Q: What does rev-vdW-DF2 give for Ge2Te3 in P-31m?
A: The energy of formation is -0.03 eV/atom.

Task: estimate the DFT (r2SCAN) result for SnGa3Co4 in R-3m.
Answer: energy of formation -0.05 eV/atom

Q: What does DFT (r2SCAN) give for V5Co in Cmmm?
A: The energy of formation is -0.08 eV/atom.

Q: What does DFT (r2SCAN) give for ZrFe5Si3 in P21/m?
A: The energy of formation is -0.39 eV/atom.